Calculated properties

1. the gas-phase dissociative ionization e⁻ + Ru(CO)(tBu-dad) → Ru(tBu-dad)⁺ + CO + 2 e⁻, tBu-dad: 1,4-di-tert-butyl-1,4-diazabutadiene: r2SCAN-D4//ωB97X-D3(BJ) (remark: not checked against measurements; a ground state's spin is unsure) thermodynamic energy threshold E_thr at 0 K 7.98 eV
2. gas-phase ion-pair formation e⁻ + Mg(EtCp)(NH2) → Mg(EtCp)⁺ + NH2⁻ + e⁻: B2GP-PLYP-D3(BJ)//ωB97X-D3(BJ) (remark: not checked against measurements) thermodynamic energy threshold E_thr at 0 K 9.33 eV
3. gas-phase dissociative electron attachment e⁻ + Sc(NH2)(OiPr)2 → Sc(OiPr)2 + NH2⁻: B2GP-PLYP-D3(BJ)//ωB97X-D3(BJ) (remark: not checked against measurements) thermodynamic energy threshold E_thr at 0 K 3.58 eV
4. gas-phase dissociative ionization e⁻ + La(NMe2)3 → La(NMe2)2 + NMe2⁺ (rearranged) + 2 e⁻: PBE0-D3(BJ)//ωB97X-D3(BJ) (remark: not checked against measurements) thermodynamic energy threshold E_thr at 0 K 9.13 eV
5. gas-phase dissociative electron attachment e⁻ + SbCl2(OtBu) → SbCl(OtBu) + Cl⁻: CCSD(T)//ωB97X-D3(BJ) (remark: not checked against measurements) thermodynamic energy threshold E_thr at 0 K -0.01 eV
6. gas-phase dissociative electron attachment e⁻ + Hf(NMe2)3(SMe) → Hf(NMe2)2(SMe) + NMe2⁻: PBE0-D3(BJ)//ωB97X-D3(BJ) (remark: not checked against measurements) thermodynamic energy threshold E_thr at 0 K 3.65 eV
7. gas-phase dissociative electron attachment e⁻ + Hf(iPr)(NMe2)3 → Hf(NMe2)3 + iPr⁻: ωB97M-V//ωB97X-D3(BJ) (remark: not checked against measurements) thermodynamic energy threshold E_thr at 0 K 3.41 eV
8. gas-phase dissociative electron attachment e⁻ + Ni(CO)3(NCMe) → Ni(CO)2(NCMe)⁻ + CO, NCMe: acetonitrile: B2GP-PLYP-D3(BJ)//ωB97X-D3(BJ) (remark: not checked against measurements; the double hybrid and the other functionals disagree) thermodynamic energy threshold E_thr at 0 K 1.57 eV
9. the gas-phase dissociative ionization e⁻ + YCl2(OtBu) → YCl2 + OtBu⁺ (rearranged) + 2 e⁻: CCSD(T)//ωB97X-D3(BJ) (remark: not checked against measurements) thermodynamic energy threshold E_thr at 0 K 11.24 eV
10. the gas-phase dissociative electron attachment e⁻ + CoCp(C4H6) → Co(C4H6)⁻ + Cp, ligand: butadiene: B2GP-PLYP-D3(BJ)//ωB97X-D3(BJ) (remark: not checked against measurements; the double hybrid and the other functionals disagree; a ground state's spin is unsure) thermodynamic energy threshold E_thr at 0 K 5.01 eV
11. gas-phase dissociative ionization e⁻ + NbCl5(NHMe2) → NbCl4(NHMe2)⁺ + Cl + 2 e⁻: r2SCAN-D4//ωB97X-D3(BJ) (remark: not checked against measurements) thermodynamic energy threshold E_thr at 0 K 10.14 eV
12. gas-phase dissociative electron attachment e⁻ + V(O)Et3 → V(O)Et2⁻ (rearranged) + C2H5: ωB97M-V//ωB97X-D3(BJ) (remark: not checked against measurements) thermodynamic energy threshold E_thr at 0 K 0.68 eV
13. gas-phase dissociative ionization e⁻ + Nb(O)H(OiPr)2 → Nb(O)H(OiPr) + OiPr⁺ (rearranged) + 2 e⁻: B2GP-PLYP-D3(BJ)//ωB97X-D3(BJ) (remark: not checked against measurements) thermodynamic energy threshold E_thr at 0 K 10.72 eV
14. the gas-phase dissociative ionization e⁻ + Hf(NH2)3(NMe2) → Hf(NH2)3 + NMe2⁺ (rearranged) + 2 e⁻: ωB97M-V//ωB97X-D3(BJ) (remark: not checked against measurements) thermodynamic energy threshold E_thr at 0 K 9.83 eV
15. gas-phase dissociative ionization e⁻ + ScCl2(NMe2) → ScCl2⁺ + NMe2 + 2 e⁻: B2GP-PLYP-D3(BJ)//ωB97X-D3(BJ) (remark: not checked against measurements) thermodynamic energy threshold E_thr at 0 K 11.13 eV
16. gas-phase dissociative electron attachment e⁻ + SeCl(OtBu) → Se(OtBu) + Cl⁻: CCSD(T)//ωB97X-D3(BJ) (remark: not checked against measurements) thermodynamic energy threshold E_thr at 0 K -0.91 eV
17. formation of the C2H4⁺/Cr(CO)5⁻ ion pair in electron collisions with free Cr(C2H4)(CO)5 molecules: B2GP-PLYP-D3(BJ)//ωB97X-D3(BJ) (remark: not checked against measurements; spin-contaminated) thermodynamic energy threshold E_thr at 0 K 9.85 eV
18. gas-phase ion-pair formation e⁻ + Ti(NMe2)(OH)3 → Ti(OH)3⁻ + NMe2⁺ (rearranged) + e⁻: ωB97M-V//ωB97X-D3(BJ) (remark: not checked against measurements) thermodynamic energy threshold E_thr at 0 K 8.43 eV
19. gas-phase dissociative ionization e⁻ + In(OH)(Me-amd)2 → In(OH)(Me-amd) + Me-amd⁺ (rearranged) + 2 e⁻, Me-amd: N,N'-dimethylacetamidinato: r2SCAN-D4//ωB97X-D3(BJ) (remark: not checked against measurements) thermodynamic energy threshold E_thr at 0 K 11.28 eV
20. gas-phase ion-pair formation e⁻ + MnCp(OH) → Mn(OH)⁺ + Cp⁻ + e⁻: CCSD(T)//ωB97X-D3(BJ) (remark: not checked against measurements) thermodynamic energy threshold E_thr at 0 K 9.11 eV
21. the gas-phase dissociative electron attachment e⁻ + CuCl(PF3) → CuCl + PF3⁻: CCSD(T)//ωB97X-D3(BJ) (remark: not checked against measurements) thermodynamic energy threshold E_thr at 0 K 2.19 eV
22. the gas-phase dissociative electron attachment e⁻ + ZrCl4(CO) → ZrCl3(CO)⁻ + Cl: CCSD(T)//ωB97X-D3(BJ) (remark: not checked against measurements) thermodynamic energy threshold E_thr at 0 K 2.20 eV
23. gas-phase ion-pair formation e⁻ + Ru(allyl)Br(CO) → Ru(allyl)Br⁻ + CO⁺ + e⁻: CCSD(T)//ωB97X-D3(BJ) (remark: not checked against measurements; some of this molecule's thresholds have a large triples correction) thermodynamic energy threshold E_thr at 0 K 14.22 eV
24. gas-phase ion-pair formation e⁻ + MnCp(C2H4)(CO)2 → Mn(C2H4)(CO)2⁺ + Cp⁻ + e⁻: ωB97M-V//ωB97X-D3(BJ) (remark: not checked against measurements; the double hybrid and the other functionals disagree) thermodynamic energy threshold E_thr at 0 K 7.93 eV
25. reaction GeF4(NH3)(g) + e⁻ → GeF4⁺(g) + NH3(g) + 2e⁻: CCSD(T)//ωB97X-D3(BJ) (remark: not checked against measurements) thermodynamic energy threshold E_thr at 0 K 15.74 eV
26. gas-phase dissociative ionization e⁻ + ZnEt(NMe2) → ZnEt + NMe2⁺ (rearranged) + 2 e⁻: PBE0-D3(BJ)//ωB97X-D3(BJ) (remark: not checked against measurements) thermodynamic energy threshold E_thr at 0 K 8.63 eV
27. gas-phase dissociative ionization e⁻ + WCl5(OSiMe3) → WCl5⁺ + OSiMe3 + 2 e⁻: B2GP-PLYP-D3(BJ)//ωB97X-D3(BJ) (remark: not checked against measurements) thermodynamic energy threshold E_thr at 0 K 12.32 eV
28. gas-phase dissociative ionization e⁻ + ScH(tBu)2 → ScH(tBu)⁺ + tBu + 2 e⁻: r2SCAN-D4//ωB97X-D3(BJ) (remark: not checked against measurements) thermodynamic energy threshold E_thr at 0 K 7.98 eV
29. gas-phase ion-pair formation e⁻ + TePhCl → TePh⁺ + Cl⁻ + e⁻: CCSD(T)//ωB97X-D3(BJ) (remark: not checked against measurements) thermodynamic energy threshold E_thr at 0 K 7.00 eV
30. the gas-phase ion-pair formation e⁻ + AsH2(NiPr2) → AsH2⁻ + NiPr2⁺ (rearranged) + e⁻: ωB97M-V//ωB97X-D3(BJ) (remark: not checked against measurements) thermodynamic energy threshold E_thr at 0 K 5.56 eV
31. the gas-phase dissociative ionization e⁻ + MnCp(CO)2(OH2) → Mn(CO)2(OH2)⁺ + Cp + 2 e⁻: ωB97M-V//ωB97X-D3(BJ) (remark: not checked against measurements) thermodynamic energy threshold E_thr at 0 K 9.19 eV
32. gas-phase ion-pair formation e⁻ + SbCl2(NMe2) → SbCl2⁻ + NMe2⁺ (rearranged) + e⁻: CCSD(T)//ωB97X-D3(BJ) (remark: not checked against measurements; a ground state's spin is unsure) thermodynamic energy threshold E_thr at 0 K 6.32 eV